{"formula": "α-cristobalite SiO2(101) with 4.9 ≡Si-OH per nm² (one OH per surface Si bearing it)", "case": "etch step (*CH2)2(*O)SiF + HF(g) + NH3(g) → (*CH2)(*O)SiF2 + *CH3 + NH3(g) (HF breaking the Si-C back bond, with NH3 as the proton's relay; CH2 in place of two of the site's O neighbours), 1.63 nm² cell", "xc": "ωB97M-V//r2SCAN+rVV10", "remark": "not checked against measurements; a proton is already shared or passed in the adsorbed state", "co-adsorption energy of both molecules before reaction (negative if bound) [eV]": -1.39}